r2SCAN predicts that double perovskite NaLa2IrO6 (at 300 K) has a median phonon MFP for thermal transport of 28 nm, a thermal-conductivity-weighted median phonon group velocity of 2.5 km/s and a median phonon scattering time for heat-carrying modes of 11 ps.

r2SCAN+U predicts that CoMn2O4 (I41/amd) (at 300 K) has a median phonon MFP for thermal transport of 110 nm, a thermal-conductivity-weighted median phonon group velocity of 3.5 km/s and a median phonon scattering time for heat-carrying modes of 27 ps.

r2SCAN predicts that brannerite-type MgV2O6 (C2/m) (at 300 K) has a median phonon MFP for thermal transport of 6.3 nm, a thermal-conductivity-weighted median phonon group velocity of 3.4 km/s and a median phonon scattering time for heat-carrying modes of 2.1 ps.

r2SCAN gives Ba3Sc2O5Se (P4/mmm) (at 300 K) a median phonon MFP for thermal transport of 8.6 nm, a thermal-conductivity-weighted median phonon group velocity of 2.5 km/s and a median phonon scattering time for heat-carrying modes of 5.7 ps.

r2SCAN predicts that BaGeV2O8 (#147) (at 300 K) has a median phonon MFP for thermal transport of 4.4 nm, a thermal-conductivity-weighted median phonon group velocity of 2.4 km/s and a median phonon scattering time for heat-carrying modes of 2.7 ps.

r2SCAN+U gives Eu2MnSi2O7 (#113) (at 300 K) a median phonon MFP for thermal transport of 18 nm, a thermal-conductivity-weighted median phonon group velocity of 2.4 km/s and a median phonon scattering time for heat-carrying modes of 6.0 ps.

r2SCAN predicts that SrRu2O6 (#193) (at 600 K) has a median phonon MFP for thermal transport of 11 nm, a thermal-conductivity-weighted median phonon group velocity of 2.6 km/s and a median phonon scattering time for heat-carrying modes of 4.1 ps.

r2SCAN+U gives Mg2NiTa2O8 (#15) (at 300 K) a median phonon MFP for thermal transport of 40 nm, a thermal-conductivity-weighted median phonon group velocity of 2.8 km/s and a median phonon scattering time for heat-carrying modes of 14 ps.

r2SCAN gives NiAs-type MgSe (at 300 K) a median phonon MFP for thermal transport of 11 nm, a thermal-conductivity-weighted median phonon group velocity of 2.8 km/s and a median phonon scattering time for heat-carrying modes of 4.0 ps.

r2SCAN+rVV10 gives Ba3CaSe4 (#65) (at 300 K) a median phonon MFP for thermal transport of 32 nm, a thermal-conductivity-weighted median phonon group velocity of 1.9 km/s and a median phonon scattering time for heat-carrying modes of 18 ps.

r2SCAN+U predicts that MgNi4O8 (#166) (at 600 K) has a median phonon MFP for thermal transport of 36 nm, a thermal-conductivity-weighted median phonon group velocity of 4.2 km/s and a median phonon scattering time for heat-carrying modes of 7.2 ps.

r2SCAN predicts that BaCa4Co2N4 (#130) (at 300 K) has a median phonon MFP for thermal transport of 34 nm, a thermal-conductivity-weighted median phonon group velocity of 2.7 km/s and a median phonon scattering time for heat-carrying modes of 14 ps.

r2SCAN+U gives Y2NiTiO6 (#14) (at 300 K) a median phonon MFP for thermal transport of 46 nm, a thermal-conductivity-weighted median phonon group velocity of 3.5 km/s and a median phonon scattering time for heat-carrying modes of 10 ps.

r2SCAN gives Rh2O3(II)-type Ga2O3 (at 600 K) a median phonon MFP for thermal transport of 14 nm, a thermal-conductivity-weighted median phonon group velocity of 3.7 km/s and a median phonon scattering time for heat-carrying modes of 2.9 ps.

r2SCAN predicts that YbBO3 (R-3c) (at 600 K) has a median phonon MFP for thermal transport of 11 nm, a thermal-conductivity-weighted median phonon group velocity of 2.6 km/s and a median phonon scattering time for heat-carrying modes of 3.3 ps.

r2SCAN predicts that CaPtO3 (#63) (at 600 K) has a median phonon MFP for thermal transport of 20 nm, a thermal-conductivity-weighted median phonon group velocity of 3.1 km/s and a median phonon scattering time for heat-carrying modes of 5.9 ps.

r2SCAN+rVV10 predicts that Ba2Hf3S8 (#12) (at 300 K) has a median phonon MFP for thermal transport of 57 nm, a thermal-conductivity-weighted median phonon group velocity of 2.1 km/s and a median phonon scattering time for heat-carrying modes of 24 ps.

r2SCAN+rVV10 gives FrCmCl4 (#2) (at 300 K) a median phonon MFP for thermal transport of 15 nm, a thermal-conductivity-weighted median phonon group velocity of 1.3 km/s and a median phonon scattering time for heat-carrying modes of 10 ps.

r2SCAN predicts that Cu3CrSe4 (#215) (at 300 K) has a median phonon MFP for thermal transport of 93 nm, a thermal-conductivity-weighted median phonon group velocity of 1.6 km/s and a median phonon scattering time for heat-carrying modes of 58 ps.

r2SCAN predicts that ScGeNbO6 (P42nm) (at 300 K) has a median phonon MFP for thermal transport of 24 nm, a thermal-conductivity-weighted median phonon group velocity of 4.0 km/s and a median phonon scattering time for heat-carrying modes of 5.2 ps.

r2SCAN gives Tb2O3 (#206) (at 300 K) a median phonon MFP for thermal transport of 150 nm, a thermal-conductivity-weighted median phonon group velocity of 2.6 km/s and a median phonon scattering time for heat-carrying modes of 49 ps.

r2SCAN+U predicts that MgNiF6 (#148) (at 600 K) has a median phonon MFP for thermal transport of 15 nm, a thermal-conductivity-weighted median phonon group velocity of 3.4 km/s and a median phonon scattering time for heat-carrying modes of 4.0 ps.

r2SCAN+rVV10 gives AlSbSe4 (#12) (at 600 K) a median phonon MFP for thermal transport of 18 nm, a thermal-conductivity-weighted median phonon group velocity of 2.4 km/s and a median phonon scattering time for heat-carrying modes of 5.8 ps.

r2SCAN predicts that 24R-SiC (#160) (at 300 K) has a median phonon MFP for thermal transport of 620 nm, a thermal-conductivity-weighted median phonon group velocity of 7.0 km/s and a median phonon scattering time for heat-carrying modes of 98 ps.